formula; symmetry; case; functional; remark; result
pair of neutral V and Hf atoms in vacuum; -; lowest-energy state found, zero impact parameter, as a function of c.m. collision energy; scalar-relativistic LDA; not checked against measurements; "closest-approach distance at 300 eV 0.829 Å; closest-approach distance at 1000 eV 0.618 Å; closest-approach distance at 3000 eV 0.4447 Å"
amorphous mixed oxide of indium, gallium and zinc in the atomic proportions 4:1:1; -; O atom (bonded to 2 In and 1 Ga at 1.79 to 2.10 Å), pristine structure from quench run 2; r²SCAN with semicore states; "such values missed their lab check; a learned potential made the glass"; ¹⁷O quadrupole coupling C_Q (eQV_zz/h) 5.38 MHz
Pb (metallic lead); Fm-3m; Fuchs–Sondheimer p = 0, no grain-boundary scattering, averaged over orientations; r²SCAN + a Boltzmann size-effect model; "not checked against measurements; the phonons aren't converged; the lattice has imaginary phonons at 295 K in one or more functionals"; "line resistivity at 295 K (5 nm CD, aspect ratio 1) 34.0 μΩ cm; line resistivity at 295 K (10 nm CD, aspect ratio 1) 25.7 μΩ cm; line resistivity at 295 K (20 nm CD, aspect ratio 1) 21.6 μΩ cm; line resistivity at 295 K (50 nm CD, aspect ratio 1) 19.3 μΩ cm"
CHCHCHCHCH adsorbed on Si-terminated hexagonal MoSi2(10-11); -; -; rev-vdW-DF2; -; "d_min(C–Si), adsorbate C to surface Si 1.87 Å; d_min(C–Mo), adsorbate C to surface Mo 2.37 Å; length of the longest C-C bond within the adsorbed species 1.47 Å"
Ru in place of one Mo atom 1.4 Å below the Mo(100) surface; -; -; rev-vdW-DF2; -; "vertical position of Ru above the clean surface's outermost atoms -1.39 Å; displacement Δr of Ru from its nominal lattice site 0.15 Å; closest ruthenium–molybdenum contact distance 2.51 Å; Bader charge of the ruthenium atom -0.71 e; maximum host-atom displacement Δr_max 0.07 Å"
gas-phase ion-pair process e⁻ + CH3CHFCH3 → CH3CHF⁺ + CH3⁻ + e⁻; -; parent molecule: 2-fluoropropane; ωB97M-V//ωB97X-D3(BJ); not checked against measurements; 0 K thermochemical threshold energy 11.61 eV
SiBCN (amorphous, 8 at% H, model formula Si28B24N54C8H10); -; reaction B-N + H2 → B-H + H-N of one molecule with one B-N bond, single site chosen for low TS energy: bond length 1.46 Å, attacked B bound to 1 N and 2 C, leaving N bound to 1 B and 2 Si at 98° and 130° to the reacting bond; PBE0-D3(BJ) on r²SCAN+rVV10 geometries; "barely checked against measurements; the glass is a bond-switching model; this glass's gap and easiest reactions may be those of defects; probably about 0.2 eV too low, to judge by coupled cluster on molecules; the attacked bond doesn't fully break"; "E(TS) − E(free molecule) − E(empty glass) 0.85 eV; barrier to reaction from the molecule's energetically most favourable state beside the bond 1.03 eV"
reaction CoCp(CO)* → Co(CO)* + (Cp)* on Al/Co-terminated CoAl(110); -; -; RPBE//rev-vdW-DF2; this method puts whole depositions too far uphill; ΔE of reaction with adsorbates at infinite separation 0.96 eV